formula  case  method  remark  result
the reaction CH3C(C)O* + O* → CH2C(C)O* + OH* on Mo(110)  -  r²SCAN+rVV10//rev-vdW-DF2  not checked against measurements  energy of reaction with all species adsorbed separately 0.85 eV
amorphous SiO<sub>2</sub> film surface with an areal OH density of 4.1/nm²  reaction [C2H3O2]* + Mo(C6H6)2 → [C2H3O2]Mo(C6H6)* + C6H6 at a full inhibitor layer of acetic acid (bound by AcOH + OH* → C2H3O2* + H2O; 3.4 per nm²), A = 1.45 nm² per cell  r²SCAN+rVV10  not checked against measurements; a structure isn't fully relaxed; one patch of a glass that a learned potential made; the slab has a lower form  reaction energy to the fully separated products, referenced to the separated reactants 1.34 eV
clean Si(001)-(2×1) surface with rebonded SB step edges  reaction PH3(g) → PH2* + H* (dissociative adsorption) at two neighbouring rebonded atoms at a step's foot (bare Si and bare Si), A = 4.73 nm² per surface cell  rev-vdW-DF2//r²SCAN+rVV10  not checked against measurements; a structure isn't fully relaxed; its electronic state is in doubt; other bonds change too; the steps were kept buckled, though a level form with spins is lower in some methods  overall reaction energy, from the separated reactants to the product -2.29 eV
amorphous Al<sub>2</sub>O<sub>3</sub> film surface with an areal OH density of 7.2/nm²  reaction AlMe3 → AlMe2* + Me* (AlMe3 = trimethylaluminium) at a full inhibitor layer of bis(dimethylamino)dimethylsilane (bound by SiMe2(NMe2)2 + H* → SiC4H12N* + C2H7N; 1.8 per nm²), A = 1.11 nm² per cell  optB88-vdW//r²SCAN+rVV10  not checked against measurements; one patch of a glass that a learned potential made; the slab has a lower form  adsorbed-product state energy with respect to the isolated reactants -0.84 eV
bond-breaking step that turns adsorbed CH<sub>2</sub>OH into adsorbed HCHO plus hydrogen adatom on N/Ti-terminated TiN(100)  -  RPBE//rev-vdW-DF2  not checked against measurements  energy of reaction with all species adsorbed separately 0.06 eV
the reaction CH3OH* → CH3O* + H* on Ni-terminated δ-Ni2Si(100) (axes b < a < c)  -  rev-vdW-DF2  not checked against measurements  energy of reaction with all species adsorbed separately -0.28 eV
a-As<sub>2</sub>Se<sub>3</sub>  reaction As-Se + H2O → As-OH + H-Se of one molecule with one As-Se bond, averaged over 3 representative bonds  PBE0-D3(BJ) on r²SCAN+rVV10 geometries  the same calculation in r2SCAN+rVV10 missed its lab check on reaction energies; a learned potential made the glass; at some sites the attacked bond doesn't fully break  overall reaction energy from the free gas molecule and guest-free glass to the product (negative if downhill) 0.77 eV
elementary step BF<sub>3</sub>* + * → BF<sub>2</sub>* + F* on Ir(111)  -  r²SCAN+rVV10//rev-vdW-DF2  not checked against measurements  energy of reaction with all species adsorbed separately 0.73 eV
the reaction cyclo[CCHCHCHCH]* → CHCHCHCHC* on Ni(111)  -  optB88-vdW//rev-vdW-DF2  not checked against measurements  energy of reaction with all species adsorbed separately -0.23 eV
bond-breaking step that turns adsorbed SiHCl into adsorbed SiH plus chlorine adatom on Ni/Si-terminated NiSi(111)  -  r²SCAN+rVV10//rev-vdW-DF2  not checked against measurements  energy of reaction with all species adsorbed separately -1.16 eV
clean Ti(0001) surface  etch step ClF3(g) → Cl (on 3 Ti) + 3 F (each on 3 Ti) (ClF3 breaking its Cl-F bond), surface area of 1.19 nm² per cell  rev-vdW-DF2//r²SCAN+rVV10  not checked against measurements; its electronic state is in doubt; r2SCAN+rVV10's magnetism here may be an artefact  reaction energy ΔE<sub>r</sub> from the isolated reactants to the product -17.53 eV
the reaction Mo(PF3)6* → Mo(PF3)5* + PF3* on Si-terminated tetragonal MoSi2(112) precovered with 15.7 Si per nm²  1.65 nm² cell  RPBE//rev-vdW-DF2  this method puts whole depositions too far uphill; the surface itself rearranges; the layer rearranges into a lower form than its reference; the search may have missed a lower arrangement of the layer; the layer is metastable  energy of reaction with all species adsorbed separately 0.34 eV
decomposition of adsorbed CHC to adsorbed CH and adsorbed atomic carbon on the Ru(10-15) surface  -  RPBE//rev-vdW-DF2  not checked against measurements  energy of reaction with all species adsorbed separately 0.22 eV
otherwise clean GaAs(001)-β2(2×4) surface  reaction AsH2* + H* → AsH* + H2(g) (elimination from an adsorbed fragment; the group's H leaves with the other site's H) at a threefold atom at the trench's edge and the dimer atom that it bears (Ga-AsH2 and As-H), A = 2.55 nm² per surface cell  RPBE//r²SCAN+rVV10  not checked against measurements  E<sub>rxn</sub> to the isolated products, best site sampled 0.29 eV
H-terminated 4H-SiC(0001) (one H per surface Si atom)  reaction Si-H* + Hf(NMe2)4 → Si-NMe2* + HfH(NMe2)3 (Hf(NMe2)4 = tetrakis(dimethylamido)hafnium), A = 0.98 nm² per cell  ωB97M-V//r²SCAN+rVV10  not checked against measurements; on the hexagonally stacked one of this polytype's two terraces; the gaseous product is hardly bound there  adsorbed-product state energy with respect to the isolated reactants 1.02 eV
reaction Ta((CH3)3CNH)N* + H* → TaN* + (CH3)3CNH2* on N-terminated ε-TaN(10-11)  -  r²SCAN+rVV10//rev-vdW-DF2  this method puts whole depositions too far uphill  energy of reaction with all species adsorbed separately 1.16 eV
splitting of an adsorbed CH species into atomic C and atomic H, both adsorbed on Cu(111)  -  RPBE//rev-vdW-DF2  not checked against measurements  energy of reaction with all species adsorbed separately 1.34 eV
amorphous InGaZnO4 with 6.9 OH per nm²  reaction HfCl4 → HfCl3* + Cl* at a full inhibitor layer of (dimethylamino)trimethylsilane (bound by SiMe3(NMe2) + H* → SiC3H9* + C2H7N; 3.4 per nm²), 1.16 nm² cell  ωB97M-V//r²SCAN+rVV10  not checked against measurements; one patch of a glass that a learned potential made; the slab has a lower form  adsorbed-product state energy with respect to the isolated reactants 0.33 eV
the reaction MoO* → Mo* + O* on Si-terminated Mo5Si3(110)  -  r²SCAN+rVV10//rev-vdW-DF2  this method puts whole depositions too far uphill  energy of reaction with all species adsorbed separately 0.09 eV
otherwise clean Si(001)-2×1, with its top layer of Ge  reaction SiHCl* → SiCl* + H* (decomposition of an adsorbed fragment; the group's H moves to a surface Ge atom that is bonded to its site) bridging neighbouring atoms of two dimers in one row (Ge and Ge), 2.36 nm² cell  rev-vdW-DF2//r²SCAN+rVV10  not checked against measurements; the initial surface has a lower form  E<sub>rxn</sub> to the product, at the best site located -0.49 eV
Si-rich hydrogenated amorphous silicon nitride (a-SiN:H, 13 at.% H, Si<sub>52</sub>N<sub>56</sub>H<sub>16</sub> supercell)  reaction Si-H + H2O → Si-OH + H2 of one molecule with one Si-H bond, at one 1.49 Å bond picked as typical, with the attacked Si bonded to 1 H, 1 N and 2 Si, and the leaving H to 1 Si  r²SCAN on r²SCAN+rVV10 geometries  the same calculation in r2SCAN+rVV10 missed its lab check on reaction energies; the glass is a bond-switching model  energy change on reaction (starting from the free gas and the empty glass, by-product lost to the gas phase, negative if energetically favoured) -0.91 eV
the reaction Ti(CH3NCH2)(N(CH3)2)Cl2* → Ti(N(CH3)2)Cl2* + CH3NCH2* on Si-terminated C54-TiSi2(111)  -  RPBE//rev-vdW-DF2  this method puts whole depositions too far uphill  energy of reaction with all species adsorbed separately -0.71 eV
H<sub>2</sub>_ad → 2 H_ad on Pt(111)  -  rev-vdW-DF2  not checked against measurements  energy of reaction with all species adsorbed separately -0.86 eV
amorphous Si<sub>3</sub>N<sub>4</sub> with 4.3 NH<sub>2</sub> and 4.3 NH per 100 Å² of surface  reaction [C2H3O2]* + HfCpCl3 → Cl* + [C2H3O2]Hf(C5H5)Cl2 (HfCpCl3 = trichloro(cyclopentadienyl)hafnium) at a full inhibitor layer of acetic acid (bound by AcOH + NH2* → C2H3O2* + NH3; 4.3 per nm²), A = 1.16 nm² per cell  rev-vdW-DF2//r²SCAN+rVV10  not checked against measurements; its edge-sharing tetrahedra may be unusually reactive; one patch of a glass that a learned potential made; the slab has a lower form  reaction energy to the fully separated products, referenced to the separated reactants 0.21 eV
decomposition of adsorbed Ni(cyclo[C(CHCH<sub>3</sub>)CHCHCHCH]) to an adsorbed nickel atom and adsorbed cyclo[C(CHCH<sub>3</sub>)CHCHCHCH] on the silicon-terminated (111) surface of NiSi<sub>2</sub>  -  r²SCAN+rVV10//rev-vdW-DF2  this method puts whole depositions too far uphill; a bond is so stretched that an adsorbate may be little more than its pieces  energy of reaction with all species adsorbed separately 0.06 eV
elementary step BH<sub>2</sub>* + * → BH* + H* on W(110)  -  rev-vdW-DF2  not checked against measurements  energy of reaction with all species adsorbed separately -0.02 eV
hydroxylated monoclinic ZrO<sub>2</sub>(-111) with 4.5 bridging OH nm⁻²  reaction [C4H9S]* + Ru(tmm)(CO)3 → [C4H9S]Ru(tmm)(CO)2* + CO (Ru(tmm)(CO)3 = tricarbonyl(trimethylenemethane)ruthenium) at a full inhibitor layer of butanethiol (bound by BuSH + OH* → C4H9S* + H2O; 3.0 per nm²), less one molecule per cell,, A = 1.33 nm² per cell  ωB97M-V//r²SCAN+rVV10  not checked against measurements  adsorbed-product state energy with respect to the isolated reactants -0.40 eV; reaction energy to the fully separated products, referenced to the separated reactants -0.27 eV
hydrogenated amorphous silicon carbon nitride (SiCN:H) with 39 at.% H (model composition Si<sub>36</sub>N<sub>22</sub>C<sub>28</sub>H<sub>54</sub>)  reaction Si-H + H2O → Si-OH + H2 of one molecule with one Si-H bond, search over bonds of this kind, lowest result  PBE0-D3(BJ) on r²SCAN+rVV10 geometries  the same calculation in r2SCAN+rVV10 missed its lab check on reaction energies; the glass is a bond-switching model  energy change on reaction (starting from the free gas and the empty glass, by-product lost to the gas phase, negative if energetically favoured) -1.13 eV
Ir–C<sub>2</sub>H<sub>4</sub> bond cleavage in adsorbed Ir(C<sub>2</sub>H<sub>4</sub>) to give adsorbed fragments on Si-terminated IrSi(011) (lattice constants b < a < c)  -  r²SCAN+rVV10//rev-vdW-DF2  this method puts whole depositions too far uphill  energy of reaction with all species adsorbed separately 0.64 eV
hydrogenated amorphous silicon carbon nitride (SiCN:H) with 21 at.% H (model composition Si<sub>46</sub>N<sub>32</sub>C<sub>26</sub>H<sub>28</sub>)  reaction Si-H + HF → Si-F + H2 of one molecule with one Si-H bond, for one reaction site picked to give a low-energy product, where H bonded to 1 Si is displaced from Si bonded to 1 H and 3 N, breaking a 1.48 Å bond  r²SCAN+rVV10  this method missed its lab check on reaction energies; the glass is a bond-switching model; this glass's gap and easiest reactions may be those of defects  energy change on reaction (starting from the free gas and the empty glass, by-product lost to the gas phase, negative if energetically favoured) -1.59 eV
reaction W((CH3)3CN)* → W(CH3C(CH2)(CH3)N)* + H* on Si-terminated tetragonal WSi2(112)  -  r²SCAN+rVV10//rev-vdW-DF2  this method puts whole depositions too far uphill  energy of reaction with all species adsorbed separately -0.20 eV
the reaction Co(tmeda)* → Co* + tmeda* on Si-terminated CoSi2(111)  tmeda: tetramethylethylenediamine  RPBE//rev-vdW-DF2  this method puts whole depositions too far uphill  energy of reaction with all species adsorbed separately 0.24 eV